With PBE, we obtain for PdPtSi2 (Pmn2_1) a computed band-gap energy of 0.0 eV.